{"compound": "1T-platinum ditelluride", "method": "PBE+D3(BJ)", "c33 [GPa]": 79.35, "c44 [GPa]": 45.27}
{"compound": "InSc2N3", "space_group": "I4/mmm", "system": "on the lattice of YSc2N3", "method": "PBE", "c33 [GPa]": 243.8, "c44 [GPa]": 127.6, "Poisson's ratio (Hill)": 0.215, "polycrystalline longitudinal elastic wave velocity v_l [km/s]": 7.227, "transverse elastic wave velocity in the polycrystal [km/s]": 4.355, "Debye temperature (elastic) [K]": 614.5}
{"compound": "GaAlSb2", "space_group": "P-4m2, #115", "lab value": "Al0.5Ga0.5Sb (alloy, F-43m): Knoop hardness 335 kgf/mm² (polycrystal)", "method": "r²SCAN+rVV10", "c33 [GPa]": 87.79, "c44 [GPa]": 42.23, "Poisson's ratio (Hill)": 0.254, "H_V (empirical estimate) [GPa]": 5.040, "polycrystalline longitudinal elastic wave velocity v_l [km/s]": 4.544, "transverse elastic wave velocity in the polycrystal [km/s]": 2.610}
{"compound": "CeCuGeH", "space_group": "P-3m1, #164", "system": "in the CeCuSnH lattice", "method": "PBE", "c33 [GPa]": 70.73, "c44 [GPa]": 44.21, "Poisson's ratio (Hill)": 0.144, "polycrystalline longitudinal elastic wave velocity v_l [km/s]": 3.942, "transverse elastic wave velocity in the polycrystal [km/s]": 2.543, "Debye temperature (elastic) [K]": 317.6}
{"compound": "β-gallium(II) selenide", "method": "r²SCAN+D3(BJ)-ATM", "c33 [GPa]": 30.63, "c44 [GPa]": 7.86, "Poisson's ratio (Hill)": 0.242}
{"compound": "Al3PAsSb", "space_group": "P3m1, #156", "method": "PBEsol", "c33 [GPa]": 135.0, "c44 [GPa]": 31.44, "Poisson's ratio (Hill)": 0.273, "H_V (empirical estimate) [GPa]": 5.485, "polycrystalline longitudinal elastic wave velocity v_l [km/s]": 5.720, "transverse elastic wave velocity in the polycrystal [km/s]": 3.199}
{"compound": "CsCdCl3 (caesium cadmium chloride)", "space_group": "R3m, #160", "system": "in the CsGeCl3 lattice", "method": "PBEsol", "c33 [GPa]": 45.15, "c44 [GPa]": 15.70, "Poisson's ratio (Hill)": 0.288, "polycrystalline longitudinal elastic wave velocity v_l [km/s]": 3.474, "transverse elastic wave velocity in the polycrystal [km/s]": 1.896, "Debye temperature (elastic) [K]": 203.8}
{"compound": "In2AlAs3", "space_group": "I-4m2, #119", "method": "PBE+D3(BJ)", "c33 [GPa]": 84.01, "c44 [GPa]": 38.95}